Relaxed structures from a DFT study of a Ga vacancy near the interface of pseudomorphic Al0.5Ga0.5N on GaN(0001)

They can include metastable forms and reference structures, such as a clean host or a free molecule. Learned potentials proposed many of the starting structures, and made any amorphous part.

A periodic cell (Al80Ga239N320, charge -3), relaxed in HSE06:
639
Lattice="12.7344 11.0283 0 -12.7344 11.0283 0 0 0 25.6158" pbc="T T T"
N 0.001 1.839 0.723
N -4.778 4.595 0.68
N -1.591 4.596 0.721
N 1.589 4.595 0.669
N 4.777 4.597 0.714
N -6.37 7.351 0.682
N -3.183 7.354 0.723
N -0.003 7.351 0.669
N 3.185 7.354 0.708
N 6.364 7.351 0.67
N -11.141 10.11 0.726
N -7.962 10.108 0.681
N -4.775 10.111 0.725
N -1.595 10.109 0.677
N 1.594 10.111 0.714
N 4.772 10.109 0.67
N 7.961 10.111 0.722
N 11.141 10.108 0.68
N -9.553 12.864 0.677
N -6.366 12.867 0.723
N -3.187 12.866 0.679
N 0.001 12.869 0.723
N 3.181 12.867 0.678
N 6.369 12.869 0.723
N 9.548 12.866 0.679
N -4.777 15.622 0.678
N -1.59 15.625 0.725
N 1.589 15.623 0.681
N 4.777 15.625 0.726
N -3.181 18.382 0.724
N -0.002 18.379 0.682
N 3.185 18.382 0.728
Ga -3.188 3.674 1.332
Ga 0.006 3.681 1.341
Ga 3.178 3.676 1.323
Ga -4.78 6.431 1.333
Ga -1.585 6.437 1.341
Ga 1.588 6.432 1.32
Ga 4.778 6.437 1.334
Ga -9.546 9.194 1.349
Ga -6.372 9.188 1.335
Ga -3.178 9.194 1.345
Ga -0.004 9.187 1.323
Ga 3.188 9.192 1.334
Ga 6.36 9.187 1.324
Ga 9.554 9.194 1.345
Ga -7.965 11.946 1.332
Ga -1.597 11.944 1.331
Ga 1.596 11.948 1.341
Ga 4.77 11.943 1.328
Ga 11.137 11.946 1.333
Ga -11.138 11.952 1.345
Ga -4.771 11.951 1.346
Ga 7.963 11.95 1.345
Ga -6.365 14.709 1.341
Ga -3.19 14.702 1.333
Ga 0.004 14.707 1.347
Ga 3.178 14.701 1.334
Ga 6.372 14.707 1.347
Ga -4.783 17.46 1.328
Ga -1.589 17.464 1.348
Ga 1.586 17.458 1.336
Ga 4.78 17.464 1.349
Ga -0.006 20.216 1.335
N -3.187 3.675 3.292
N 0.001 3.677 3.296
N 3.181 3.675 3.285
N -4.778 6.432 3.294
N -1.591 6.435 3.296
N 1.589 6.433 3.281
N 4.776 6.435 3.289
N -9.55 9.191 3.304
N -6.37 9.189 3.295
N -3.183 9.192 3.3
N -0.003 9.19 3.285
N 3.184 9.191 3.29
N 6.364 9.19 3.285
N 9.552 9.191 3.3
N -11.142 11.948 3.3
N -7.962 11.946 3.292
N -4.774 11.949 3.301
N -1.595 11.947 3.291
N 1.592 11.949 3.296
N 4.773 11.947 3.288
N 7.96 11.949 3.3
N 11.14 11.946 3.293
N -6.367 14.706 3.296
N -3.186 14.703 3.293
N 0.001 14.706 3.302
N 3.181 14.704 3.294
N 6.368 14.706 3.302
N -4.778 17.461 3.288
N -1.591 17.462 3.303
N 1.589 17.46 3.296
N 4.776 17.462 3.304
N -0.003 20.217 3.295
Ga -0.002 1.839 3.931
Ga -4.775 4.595 3.937
Ga -1.593 4.596 3.93
Ga 1.592 4.598 3.929
Ga 4.773 4.597 3.927
Ga -6.366 7.353 3.938
Ga -3.184 7.352 3.931
Ga 0.002 7.353 3.929
Ga 3.181 7.352 3.924
Ga 6.365 7.353 3.93
Ga -11.145 10.11 3.934
Ga -7.959 10.111 3.938
Ga -4.776 10.109 3.934
Ga -1.59 10.109 3.933
Ga 1.591 10.107 3.927
Ga 4.774 10.108 3.93
Ga 7.955 10.108 3.93
Ga 11.141 10.11 3.937
Ga -9.551 12.869 3.933
Ga -6.369 12.868 3.932
Ga -3.183 12.867 3.937
Ga -0.001 12.864 3.932
Ga 3.183 12.865 3.934
Ga 6.364 12.864 3.932
Ga 9.55 12.867 3.937
Ga -4.777 15.625 3.933
Ga -1.595 15.622 3.935
Ga 1.592 15.623 3.939
Ga 4.773 15.622 3.935
Ga -3.188 18.38 3.932
Ga -0.001 18.381 3.938
Ga 3.182 18.38 3.936
N -0.002 1.838 5.887
N -4.776 4.595 5.892
N -1.594 4.595 5.884
N 1.59 4.596 5.881
N 4.774 4.596 5.88
N -6.368 7.352 5.893
N -3.185 7.352 5.887
N -0.001 7.352 5.881
N 3.181 7.352 5.875
N 6.365 7.352 5.882
N -11.145 10.109 5.891
N -7.96 10.109 5.892
N -4.777 10.109 5.89
N -1.594 10.11 5.886
N 1.59 10.109 5.88
N 4.773 10.109 5.882
N 7.958 10.11 5.884
N 11.141 10.109 5.892
N -9.552 12.866 5.886
N -6.369 12.866 5.887
N -3.185 12.867 5.891
N -0.002 12.866 5.888
N 3.182 12.866 5.887
N 6.365 12.866 5.887
N 9.55 12.867 5.891
N -4.777 15.624 5.886
N -1.594 15.623 5.891
N 1.591 15.622 5.894
N 4.773 15.622 5.892
N -3.186 18.38 5.887
N -0.002 18.38 5.894
N 3.182 18.379 5.893
Ga -3.182 3.677 6.532
Ga 0 3.679 6.529
Ga 3.182 3.679 6.526
Ga -4.774 6.433 6.531
Ga -1.59 6.433 6.529
Ga 1.593 6.435 6.529
Ga 4.77 6.435 6.529
Ga -9.553 9.191 6.531
Ga -6.368 9.191 6.531
Ga -3.183 9.19 6.53
Ga 0.001 9.189 6.526
Ga 3.181 9.186 6.529
Ga 6.364 9.189 6.526
Ga 9.546 9.19 6.531
Ga -11.144 11.95 6.53
Ga -4.778 11.949 6.532
Ga -1.593 11.946 6.531
Ga 1.591 11.943 6.53
Ga 4.773 11.944 6.53
Ga 7.957 11.946 6.531
Ga 11.142 11.949 6.531
Ga -7.961 11.95 6.53
Ga -6.372 14.707 6.529
Ga -3.188 14.705 6.533
Ga -0.003 14.701 6.533
Ga 3.182 14.7 6.533
Ga 6.366 14.701 6.532
Ga -4.781 17.462 6.529
Ga -1.597 17.461 6.532
Ga 1.59 17.46 6.532
Ga 4.774 17.459 6.532
Ga -0.002 20.219 6.531
N -3.183 3.677 8.484
N -0.003 3.676 8.478
N 3.182 3.675 8.469
N -4.777 6.433 8.484
N -1.594 6.432 8.478
N 1.591 6.434 8.47
N 4.77 6.434 8.473
N -9.553 9.189 8.487
N -6.369 9.19 8.484
N -3.186 9.19 8.483
N -0.004 9.191 8.469
N 3.181 9.188 8.473
N 6.367 9.191 8.469
N 9.548 9.189 8.484
N -11.145 11.947 8.484
N -7.961 11.947 8.482
N -4.779 11.947 8.486
N -1.595 11.948 8.482
N 1.59 11.947 8.48
N 4.773 11.947 8.477
N 7.957 11.947 8.484
N 11.142 11.947 8.483
N -6.37 14.705 8.479
N -3.189 14.705 8.485
N -0.004 14.703 8.487
N 3.182 14.701 8.486
N 6.366 14.703 8.487
N -4.778 17.461 8.477
N -1.595 17.461 8.487
N 1.59 17.459 8.486
N 4.773 17.459 8.488
N -0.002 20.218 8.484
Ga -0.002 1.843 9.129
Ga -4.774 4.594 9.125
Ga -1.588 4.598 9.132
Ga 1.594 4.602 9.128
Ga 4.767 4.601 9.132
Ga -6.366 7.352 9.124
Ga -3.18 7.35 9.129
Ga 0.006 7.353 9.128
Ga 6.359 7.354 9.128
Ga -11.146 10.111 9.127
Ga -7.959 10.113 9.124
Ga -4.776 10.109 9.127
Ga -1.587 10.107 9.126
Ga 1.591 10.101 9.132
Ga 4.772 10.102 9.128
Ga 7.95 10.105 9.129
Ga 11.139 10.11 9.124
Ga -9.552 12.875 9.125
Ga -6.372 12.872 9.13
Ga -3.185 12.867 9.126
Ga 0 12.86 9.131
Ga 3.183 12.857 9.132
Ga 6.361 12.86 9.131
Ga 9.55 12.867 9.126
Ga -4.784 15.628 9.131
Ga -1.598 15.621 9.129
Ga 1.59 15.619 9.126
Ga 4.772 15.618 9.128
Ga -3.194 18.378 9.13
Ga -0.003 18.38 9.124
Ga 3.18 18.379 9.126
Ga 3.179 7.351 9.153
N -0.005 1.834 11.08
N -4.774 4.597 11.077
N -1.592 4.596 11.084
N 1.595 4.587 11.056
N 4.764 4.586 11.063
N 3.175 7.349 11.08
N -6.369 7.352 11.076
N -3.19 7.351 11.08
N -0.006 7.361 11.056
N 6.371 7.363 11.056
N -11.147 10.104 11.082
N -7.959 10.108 11.076
N -4.782 10.107 11.082
N -1.598 10.114 11.074
N 1.577 10.107 11.063
N 4.785 10.109 11.056
N 7.959 10.111 11.08
N 11.144 10.108 11.076
N -9.551 12.861 11.073
N -6.373 12.865 11.082
N -3.186 12.87 11.078
N -0.005 12.865 11.082
N 3.184 12.86 11.081
N 6.363 12.865 11.082
N 9.553 12.869 11.077
N -4.782 15.628 11.08
N -1.599 15.622 11.083
N 1.592 15.621 11.079
N 4.77 15.619 11.084
N -3.189 18.378 11.082
N 0.001 18.379 11.077
N 3.179 18.377 11.083
Ga -3.179 3.679 11.728
Ga 0.017 3.689 11.726
Ga 3.177 3.688 11.729
Ga -4.775 6.432 11.725
Ga -1.572 6.443 11.726
Ga -9.551 9.191 11.712
Ga -6.371 9.189 11.723
Ga -3.18 9.19 11.714
Ga 0.005 9.182 11.729
Ga 6.352 9.183 11.729
Ga 9.546 9.189 11.715
Ga -1.596 11.944 11.726
Ga 1.593 11.924 11.733
Ga 4.769 11.921 11.742
Ga 7.958 11.947 11.716
Ga 11.141 11.947 11.725
Ga -11.142 11.953 11.714
Ga -7.965 11.951 11.725
Ga -4.78 11.952 11.715
Ga -6.388 14.72 11.732
Ga -3.199 14.708 11.728
Ga -0.004 14.699 11.716
Ga 3.179 14.689 11.728
Ga 6.37 14.7 11.715
Ga -4.803 17.469 11.742
Ga -1.599 17.463 11.715
Ga 1.586 17.455 11.723
Ga 4.776 17.458 11.713
Ga -0.006 20.216 11.724
Ga 1.598 6.438 11.803
Ga 4.758 6.443 11.785
Ga 3.183 9.173 11.785
N 1.346 6.292 13.634
N 4.992 6.35 13.615
N 3.219 9.424 13.615
N 0.008 3.639 13.671
N 3.146 3.641 13.685
N -3.216 3.659 13.691
N -4.824 6.42 13.689
N -1.62 6.458 13.671
N -9.521 9.201 13.666
N -6.403 9.17 13.69
N -3.163 9.212 13.667
N -0.049 9.177 13.685
N 6.351 9.182 13.688
N 9.588 9.21 13.667
N -7.993 11.918 13.69
N -1.633 11.935 13.691
N 11.106 11.914 13.689
N -11.112 11.951 13.667
N -4.745 11.953 13.666
N 1.592 12.001 13.674
N 4.779 11.973 13.699
N 7.998 11.97 13.667
N -6.324 14.68 13.674
N -3.216 14.687 13.692
N 0.021 14.736 13.667
N 3.152 14.691 13.692
N 6.405 14.738 13.666
N 1.564 17.443 13.69
N -4.755 17.452 13.699
N -1.547 17.483 13.666
N 4.8 17.478 13.666
N -0.028 20.197 13.691
Ga -0.003 1.823 14.286
Al -4.772 4.6 14.269
Ga -1.572 4.607 14.273
Al 1.577 4.617 14.255
Ga 4.761 4.643 14.274
Al 0.011 7.33 14.255
Al 6.342 7.337 14.264
Al -6.376 7.35 14.27
Ga -3.197 7.357 14.286
Ga -11.139 10.109 14.284
Al -7.963 10.108 14.271
Ga -4.773 10.109 14.284
Al -1.587 10.105 14.269
Ga 1.625 10.076 14.274
Al 4.749 10.099 14.264
Ga 7.952 10.107 14.282
Al 11.137 10.104 14.271
Al 3.18 12.848 14.264
Al -9.554 12.874 14.269
Ga -6.366 12.863 14.284
Al -3.191 12.866 14.27
Ga -0.005 12.873 14.284
Ga 6.379 12.878 14.286
Al 9.553 12.867 14.269
Al -4.795 15.631 14.264
Ga -1.598 15.63 14.282
Al 1.588 15.618 14.269
Ga 4.777 15.619 14.282
Ga -3.172 18.384 14.286
Al 0.002 18.378 14.271
Ga 3.185 18.378 14.284
N 0.026 1.842 16.25
N -4.807 4.581 16.169
N -1.565 4.611 16.242
N 1.552 4.556 16.166
N 4.805 4.597 16.248
N -6.406 7.333 16.169
N -0.054 7.338 16.166
N 6.351 7.338 16.176
N -3.168 7.372 16.25
N -11.113 10.121 16.245
N -7.994 10.086 16.169
N -4.751 10.124 16.246
N -1.633 10.095 16.17
N 1.608 10.137 16.248
N 4.755 10.105 16.176
N 7.994 10.13 16.247
N 11.113 10.088 16.17
N -9.585 12.839 16.169
N -3.221 12.849 16.17
N 9.522 12.849 16.169
N -6.339 12.872 16.248
N 0.019 12.892 16.248
N 3.151 12.851 16.169
N 6.405 12.893 16.25
N -4.808 15.604 16.169
N -1.566 15.644 16.245
N 1.558 15.606 16.169
N 4.804 15.641 16.244
N -0.028 18.361 16.17
N 3.211 18.395 16.245
N -3.144 18.401 16.25
N 3.214 7.371 16.549
Ga 1.614 6.447 16.738
Ga -3.187 3.674 16.802
Al 0.011 3.682 16.796
Ga 3.172 3.686 16.794
Ga -4.785 6.43 16.809
Al -1.582 6.44 16.796
Al 4.754 6.449 16.777
Al -9.546 9.192 16.805
Ga -6.378 9.185 16.808
Al -3.177 9.194 16.803
Ga 0.002 9.177 16.794
Al 3.186 9.166 16.777
Ga 6.347 9.18 16.799
Al 9.553 9.194 16.803
Ga -7.972 11.945 16.805
Al -4.773 11.949 16.804
Ga -1.602 11.94 16.804
Al 1.593 11.943 16.795
Ga 4.769 11.935 16.801
Al 7.965 11.95 16.802
Ga 11.134 11.941 16.808
Al -11.136 11.951 16.803
Al -6.372 14.71 16.795
Ga -3.2 14.702 16.803
Al 0 14.708 16.803
Ga 3.174 14.692 16.803
Al 6.376 14.709 16.804
Ga -4.792 17.462 16.802
Al -1.588 17.466 16.805
Ga 1.583 17.454 16.808
Al 4.779 17.463 16.804
Ga -0.01 20.213 16.808
N 0.026 3.684 18.701
N 4.862 6.424 18.721
N -1.572 6.452 18.701
N -9.517 9.208 18.703
N -3.153 9.211 18.703
N 9.588 9.211 18.704
N 3.218 9.271 18.721
N -11.109 11.962 18.703
N -4.739 11.962 18.703
N 1.62 11.984 18.7
N 7.996 11.97 18.703
N -6.324 14.711 18.7
N 0.033 14.731 18.702
N 6.402 14.732 18.703
N -1.551 17.482 18.704
N 4.808 17.483 18.702
N -3.218 3.658 18.77
N 3.151 3.652 18.771
N -4.813 6.417 18.773
N 1.519 6.392 18.778
N -6.401 9.171 18.772
N -0.036 9.175 18.77
N 6.34 9.176 18.775
N -7.991 11.925 18.772
N -1.625 11.931 18.771
N 4.751 11.947 18.773
N 11.109 11.925 18.773
N -3.212 14.685 18.77
N 3.152 14.692 18.77
N -4.789 17.442 18.773
N 1.562 17.445 18.772
N -0.03 20.199 18.773
Ga 3.191 7.358 19.167
Ga 0.007 1.843 19.33
Al -4.779 4.594 19.333
Ga -1.581 4.602 19.326
Al 1.582 4.598 19.321
Ga 4.788 4.599 19.325
Al -6.374 7.35 19.335
Al -0.003 7.343 19.321
Al 6.369 7.346 19.33
Ga -3.176 7.357 19.331
Ga -11.134 10.115 19.334
Al -7.965 10.107 19.334
Ga -4.766 10.113 19.333
Al -1.593 10.105 19.328
Ga 1.601 10.12 19.324
Al 4.77 10.116 19.33
Ga 7.963 10.113 19.329
Al 11.136 10.106 19.334
Al -9.556 12.868 19.329
Ga -6.358 12.87 19.33
Al -3.189 12.863 19.331
Ga 0.007 12.873 19.329
Al 3.178 12.864 19.328
Ga 6.377 12.875 19.33
Al 9.545 12.865 19.332
Al -4.782 15.62 19.328
Ga -1.585 15.629 19.332
Al 1.586 15.621 19.333
Ga 4.783 15.628 19.333
Ga -3.173 18.385 19.331
Al -0.004 18.378 19.335
Ga 3.192 18.385 19.335
N -4.81 4.577 21.23
N 1.556 4.566 21.227
N -6.404 7.332 21.231
N -0.044 7.337 21.227
N 6.344 7.337 21.232
N 3.216 7.372 21.246
N -7.995 10.087 21.231
N -1.632 10.093 21.228
N 4.75 10.099 21.232
N 11.11 10.089 21.231
N -9.586 12.841 21.228
N -3.22 12.847 21.229
N 9.517 12.848 21.23
N 3.148 12.85 21.228
N -4.809 15.602 21.228
N 1.557 15.605 21.23
N -0.033 18.361 21.232
N 0.03 1.853 21.299
N -1.563 4.613 21.297
N 4.807 4.604 21.3
N -3.157 7.371 21.3
N -11.112 10.125 21.301
N -4.747 10.126 21.3
N 1.615 10.135 21.3
N 7.995 10.131 21.299
N -6.336 12.88 21.299
N 0.028 12.888 21.299
N 6.401 12.889 21.3
N -1.561 15.643 21.3
N 4.806 15.643 21.3
N -3.148 18.4 21.301
N 3.214 18.398 21.301
Ga 1.598 6.438 21.816
Al 4.769 6.444 21.824
Al 3.189 9.181 21.824
Ga -3.191 3.673 21.859
Al 0.007 3.681 21.858
Ga 3.173 3.672 21.851
Ga -4.784 6.429 21.861
Al -1.584 6.438 21.858
Al -9.546 9.194 21.865
Ga -6.377 9.185 21.862
Al -3.178 9.194 21.861
Ga -0.009 9.185 21.851
Ga 6.359 9.187 21.855
Al 9.556 9.194 21.862
Ga -7.969 11.943 21.859
Ga -1.602 11.942 21.858
Al 1.596 11.95 21.859
Ga 4.766 11.943 21.857
Ga 11.133 11.943 21.86
Al -11.137 11.951 21.862
Al -4.771 11.951 21.862
Al 7.965 11.952 21.861
Al -6.364 14.708 21.859
Ga -3.195 14.7 21.859
Al 0.004 14.708 21.863
Ga 3.174 14.698 21.86
Al 6.374 14.709 21.863
Ga -4.785 17.457 21.857
Al -1.587 17.465 21.864
Ga 1.582 17.456 21.863
Al 4.78 17.465 21.865
Ga -0.01 20.213 21.863
N 4.81 6.455 23.74
N 3.219 9.211 23.74
N -3.219 3.657 23.823
N 0.033 3.695 23.758
N 3.15 3.655 23.819
N -4.811 6.415 23.824
N 1.558 6.414 23.802
N -1.559 6.453 23.758
N -9.516 9.21 23.763
N -6.402 9.171 23.825
N -3.15 9.211 23.761
N -0.036 9.173 23.819
N 6.336 9.173 23.821
N 9.587 9.211 23.761
N -7.993 11.927 23.823
N -1.626 11.929 23.822
N 4.741 11.932 23.822
N 11.108 11.928 23.824
N -11.108 11.967 23.761
N -4.74 11.967 23.761
N 1.627 11.972 23.759
N 7.995 11.969 23.761
N -6.329 14.723 23.759
N -3.216 14.685 23.823
N 0.036 14.727 23.762
N 3.15 14.688 23.824
N 6.402 14.727 23.762
N -4.806 17.441 23.822
N 1.558 17.443 23.826
N -1.555 17.482 23.763
N 4.81 17.483 23.763
N -0.033 20.199 23.826
Ga 0.005 1.843 24.384
Al -4.779 4.594 24.395
Ga -1.586 4.599 24.382
Al 1.589 4.598 24.38
Ga 4.779 4.604 24.371
Al 0.001 7.349 24.38
Al 6.36 7.349 24.381
Al -6.371 7.351 24.397
Ga -3.177 7.356 24.384
Ga 3.188 7.356 24.362
Ga -11.138 10.114 24.388
Al -7.962 10.108 24.396
Ga -4.77 10.113 24.386
Al -1.594 10.107 24.391
Ga 1.6 10.11 24.37
Al 4.769 10.106 24.381
Ga 7.963 10.113 24.383
Al 11.139 10.108 24.396
Al -9.554 12.867 24.392
Ga -6.362 12.871 24.384
Al -3.187 12.865 24.394
Ga 0.006 12.869 24.384
Al 3.18 12.865 24.393
Ga 6.372 12.87 24.384
Al 9.547 12.865 24.394
Al -4.779 15.622 24.392
Ga -1.587 15.627 24.386
Al 1.588 15.622 24.397
Ga 4.781 15.627 24.388
Ga -3.18 18.384 24.385
Al -0.004 18.379 24.398
Ga 3.189 18.384 24.39
